DFT results

Within HSE06, Br on F's site in orthorhombic YF3 (space group Pnma) (on the 4c site with 3 Y + 8 F neighbours at a mean 2.63 Å) is found to have a minimum Br–Y interatomic distance in charge state 0 of 2.61 Å, a distance of the Br atom from the lattice site, charge 0 of 0.14 Å, a minimum Br–Y interatomic distance in charge state -2 of 2.66 Å, a distance of the Br atom from the lattice site, charge -2 of 0.28 Å, a minimum Br–Y interatomic distance in charge state -3 of 2.67 Å and a distance of the Br atom from the lattice site, charge -3 of 0.31 Å. A Cl atom (in Cl3Ti; bonded to Ti; one of 3 alike) of the adsorbed product of the step TiCl4 → TiCl3* + Cl* on adsorbate-free Au (111) facet (coverage 0.86 × 10¹⁴ cm⁻²) was studied in r2SCAN on r2SCAN+rVV10 geometries (remark: the real surface's full reconstruction is left out; the product may have lower forms), where its Bader effective charge of chlorine in the ground state equals -0.51 e, its Cl Bader charge (core-hole state, incl. hole charge) equals 0.04 e and its Bader electrons gained by the adsorbate upon core-hole creation (overestimates the charge transfer) equals 0.65. Within r2SCAN+rVV10, the band of the O-H stretch of hydrogen-bonded OH bonded to two Hf (one mode per cell) at the reacting site before the step O-HfCl3* + H2O → O-HfCl2(OH)* + HCl (earlier: HfCl4 binds at O-H and loses Cl as HCl) on amorphous HfO2 with 6.7 OH per nm² (1.2 nm² cell) (remark: such values missed their lab check in r2SCAN+rVV10; one small patch, and a learned potential made the glass) is found to have a harm. freq. of 2540 cm-1 and a harmonic vibrational frequency upon H-to-D isotopic substitution of 1857 cm-1. Within r2SCAN on HSE06 geometries, the N<sub>O</sub>–Ta<sub>Hf</sub> complex in ordered Hf<sub>0.5</sub>Zr<sub>0.5</sub>O<sub>2</sub> (space group No. 7) (polar orthorhombic phase, Hf and Zr in alternate (001) planes, charge +1, spin 1/2, on the O site with 2 Hf and 1 Zr at a mean 2.11 Å, about C1 symmetry, nucleus: O with 2 Zr at 2.03 to 2.15 Å and 1 Hf at 2.14 Å, 2.86 Å from the atom with the most spin) (remark: this charge is never the stable one; in a test radical the isotropic part was over 25% off the all-electron value) is found to have a ¹⁷O A<sub>iso</sub> of -7.82 MHz and an electron–nuclear dipolar coupling constant T for ¹⁷O (A∥ = A<sub>iso</sub> + 2T) of -3.54 MHz. the H-transfer step from adsorbed CH<sub>3</sub>N(CH<sub>3</sub>)CH(O)CHN(CH<sub>3</sub>)CH<sub>3</sub> to the Co(0001) surface, CH<sub>3</sub>N(CH<sub>3</sub>)CH(O)CHN(CH<sub>3</sub>)CH<sub>3</sub>* → CH<sub>3</sub>N(CH<sub>2</sub>)CHCH(O)N(CH<sub>3</sub>)CH<sub>3</sub>* + H* was studied in harmonic transition-state theory on optB88-vdW//rev-vdW-DF2 (remark: the same calculation in rev-vdW-DF2 missed its lab check on barriers), where its decadic logarithm of the forward rate coefficient in s⁻¹ at 200 °C equals 5.1, its decadic logarithm of the forward rate coefficient in s⁻¹ at 300 °C equals 6.4, its decadic logarithm of the forward rate coefficient in s⁻¹ at 400 °C equals 7.4 and its log10 of the reverse rate constant in s⁻¹ at 300 °C, per site at unit coverages equals 4.6. Within HSE06 at r2SCAN's lattice, N on O's site next to N on O's site in beta-Ga2O3 (space group C2/m) (charge +2, at a 3-fold site of O, Ci symmetry) is found to have a length of the defect's N-N bond of 1.232 Å. A Hf atom (bonded to 4 Cl, and to 2 O of the surface) of intact adsorbed HfCl4 on dimerized Ge(100) (2×1) fully covered by OH/H pairs, one per dimer, with the OH groups in line along one side of the row (coverage 0.78 × 10¹⁴ cm⁻²) was studied in r2SCAN on r2SCAN+rVV10 geometries (remark: at best metastable, as a reacted form is lower; less sure, as electrons probably drifted into a level that the hole pulls down), where its Hf Bader charge (core-hole state, incl. hole charge) equals 2.47 e and its Bader electrons gained by the adsorbate upon core-hole creation (overestimates the charge transfer) equals 0.26. A Br atom (bonded to 3 Ru of the surface) of reacted TiBr4 (split into Br3Ti (on O and Ru) and Br (on Ru)) on Ru(0001), with a quarter layer of O in hcp hollows (2×2) (coverage 0.99 per nm²) was studied in PBEsol ΔSCF on r2SCAN+rVV10 geometries (remark: not checked against measurements; other products may be lower), where its Br 3d5/2 binding energy shift relative to Br bonded to Ti in gas-phase TiBr<sub>4</sub> (work function of the adsorbate-free surface added) equals -1.48 eV. Li diffusion by exchange with a vacancy in cubic AlIr (space group No. 221) (on the Ir sublattice, in a pair with one Ir vacancy) was studied in RPBE on r2SCAN geometries (remark: not checked against measurements; may not be converged with the cell's size), where its E<sub>b</sub>(solute–vacancy), with E<sub>b</sub> > 0 for attraction equals -0.08 eV. P on N's site next to interstitial F in wurtzite GaN (space group P63mc) (net spin 0 μB at charge +1 and 1 μB at charge 0) was studied in r2SCAN (remark: one charge is never the lowest (negative U); one vibration describes it poorly; from an extrapolated curve; such values missed their lab check), where its Huang–Rhys factor S for relaxation in charge state 0 from the geometry of charge state +1 equals 66. Within HSE06, Nb on Zr's site next to a vacancy of O in monoclinic ZrO2 (space group P21/c) (charge -1, spin 1, on the O site with 4 Zr at a mean 2.21 Å, about C1 symmetry, nucleus: Zr with 6 O at 2.08 to 2.20 Å, 3.31 Å from the atom with the most spin) (remark: hardly checked against measurements for such a metal; the isotropic part lacks core polarization) is found to have a b(⁹¹Zr) (axial hf coupling, A∥ = a + 2b) of 1.46 MHz. F adatoms on the stepped Rh(211) surface (F coverage 1.4 atoms/nm², lowest-energy site) was studied in r2SCAN+rVV10 on rescaled rev-vdW-DF2 geometries (remark: the same calculation in rev-vdW-DF2 missed its lab check on pure metals; the slab may have a lower magnetic state), where its E<sub>ads</sub> of F vs. HF(g) − ½ H<sub>2</sub>(g), negative if exothermic equals -0.70 eV. Within r2SCAN+rVV10//rev-vdW-DF2, the reaction CH3OH* → CH3O* + H* on Mo(321) precovered with 1.2 C6H6 per nm² (1.67 nm² cell) (remark: not checked against measurements) is found to have a reaction energy for separately adsorbed reactants and products of -2.01 eV. Within RPBE//r2SCAN+rVV10, the reaction SnCl2(g) + H* → SnHCl2* (insertion in a surface bond) at a surface Si atom on H-covered Si(111) (1.15 nm² cell) (remark: not checked against measurements) is found to have a reactant adsorption energy (negative if bound) of 0.06 eV and a reaction energy relative to the separated reactants of 0.39 eV. The etch step CH3F(g) → CH3 (on 3 Ni) + F (on 3 Ni) (CH3F breaking its C-F bond) on Ni(111) at zero adsorbate coverage (surface unit cell of 0.83 nm²) was studied in rev-vdW-DF2//r2SCAN+rVV10 (remark: not checked against measurements), where its intrinsic activation energy (relative to the adsorbed reactant) equals 1.19 eV, its E<sub>TS</sub> relative to the separated reactants equals 1.01 eV, its reverse reaction barrier equals 1.99 eV and its max_(i<j) (E<sub>j</sub> − E<sub>i</sub>) along the reaction path equals 1.19 eV. zirconium-doped cubic SrTiO<sub>3</sub> (space group Pm-3m), 6.25% Ti-site substitution, 1.0×10²¹ cm⁻³ (periodic neutral impurities, r2SCAN lattice of the undoped host, spin-orbit coupling neglected) was studied in HSE06 on r2SCAN geometries (remark: not checked against measurements; forms that distort the whole host were lower), where its ΔE<sub>C</sub> on doping, lowest sublevel of the split edge equals 0.045 eV, its fraction of conduction-band-edge spectral weight in the lowest of the split levels equals 90 %, its ΔE<sub>C</sub> on doping, 2nd-lowest sublevel of the split edge equals 0.290 eV and its spectral weight of the second-lowest level of the split conduction band edge equals 9 %. Co<sub>i</sub> in wurtzite AlN (defects with charge +1 and 2 unpaired electrons, no phonon scattering by free carriers, mean over crystal directions) was studied in PBEsol (partly with r2SCAN force constants) + T-matrix and Boltzmann transport (remark: the same calculation in r2SCAN missed its lab check on dopants that give free carriers; the defect's scattering is probably a little low; leaves out scattering by the defect's spin or reorientation), where its defect concentration for a 10% reduction in lattice thermal conductivity at 300 K equals 5e+18 cm⁻³ and its defect concentration for a 50% reduction in lattice thermal conductivity at 300 K equals 7.4e+19 cm⁻³. Within r2SCAN+rVV10, a wurtzite Al<sub>0.67</sub>Sc<sub>0.33</sub>N(0001) capacitor with short-circuited Al(111) electrodes (8 cation planes thick, ordered alloy with zigzag chains of the rarer cation, fcc Al strained to fit the film, abrupt single-domain model, polarized from bottom to top, with one N vacancy in the layer of cation plane 2 from the bottom, one per 55 Å², neutral cell, planes counted from the interface that the polarization points away from) (remark: not checked against measurements; an electrode reconstructed) is found to have an electronic density of states D(E<sub>F</sub>) in cation layer 7 of 0.0078 per eV per cation and an electronic density of states D(E<sub>F</sub>) in cation layer 8 of 0.053 per eV per cation. The N<sub>O</sub>–Si<sub>La</sub> complex in hexagonal La<sub>2</sub>O<sub>3</sub> (charge -1, spin 1/2, on the O site with 4 La at a mean 2.39 Å, about C1 symmetry, nucleus: O with 4 La at 2.32 to 2.42 Å, 4.61 Å from the atom with the most spin) was studied in PBEsol on HSE06 geometries (remark: this charge is never the stable one; the cell is far too small for this state), where its ¹⁷O A<sub>iso</sub> equals -0.23 MHz, its electron–nuclear dipolar coupling constant T for ¹⁷O (A∥ = A<sub>iso</sub> + 2T) equals -3.16 MHz, its e²qQ/h for ¹⁷O equals 0.79 MHz and its ∫(ρ↑ − ρ↓) dV over the atom's Voronoi cell equals 0.068 electrons. Within HSE06 on r2SCAN+rVV10 geometries, Hf<sub>0.75</sub>Zr<sub>0.25</sub>O<sub>2</sub> with the monoclinic P21/c structure, Ca acceptors on 6.25% of the cation sublattice, O-site vacancies (3.12%) providing charge compensation (fully relaxed, single Hf<sub>23</sub>Zr<sub>7</sub>Ca<sub>2</sub>O<sub>62</sub> SQS) (remark: not checked against measurements) is found to have a ΔE<sub>HOMO</sub> relative to the polar Pca2_1 phase, aligned at the anions of 0.01 eV and a conduction-band offset relative to the polar Pca21 phase (anion-aligned) of 0.23 eV. The etch step CHF3(g) → CHF (on 1 Ni) + 2 F (each on 1 Al) (CHF3 breaking its C-F bond) on clean NiAl(110) (surface unit cell of 0.92 nm²) was studied in r2SCAN+rVV10 (remark: not checked against measurements), where its adsorption energy before reaction (negative if bound) equals -0.19 eV and its reaction energy from the separated reactants to the product equals -1.46 eV. Within PBE0-D3(BJ)//ωB97X-D3(BJ), the protonolysis reaction RhCl(CO)<sub>2</sub> + CH<sub>3</sub>C(O)OH → Rh(CH<sub>3</sub>C(O)O)(CO)<sub>2</sub> + HCl in the gas phase (remark: the same calculation in ωB97M-V missed its lab check on transition metals' reaction enthalpies) is found to have a Δ<sub>r</sub>H(298 K) of -32.2 kJ mol⁻¹. A vacancy of Al next to interstitial H in zinc-blende AlAs (space group F-43m) (in its lowest form at each charge) was studied in HSE06 (remark: not checked against measurements), where its thermodynamic transition level ε(-1/-2) relative to the valence band maximum at a hydrostatic volumetric strain of -1.5% equals 1.017 eV, its thermodynamic transition level ε(-1/-2) relative to the valence band maximum at a hydrostatic volumetric strain of +1.5% equals 1.044 eV, its thermodynamic transition level -1/-2 above the valence band edge for +2% biaxial strain on (001), in the most stable defect orientation equals 0.963 eV, its defect level E(-1/-2) − E<sub>v</sub> in the most stable orientation, uniaxially stressed along [110] to -1% strain equals 0.980 eV and its defect level E(-1/-2) − E<sub>v</sub> in the most stable orientation, uniaxially stressed along [110] to +1% strain equals 1.021 eV. Within PBEsol on rescaled r2SCAN geometries, an unsupported 0.68-nm-thick nanosheet with (112) faces, made of tetragonal NbAs (space group No. 109) (6-atomic-layer slab, asymmetric termination, ordered O adsorption on the Nb-terminated top side at a coverage of 3.2 × 10¹⁴ atoms/cm²) (remark: functionals differ widely on its moments) is found to have a max. site magnetic moment of 0.00 μB.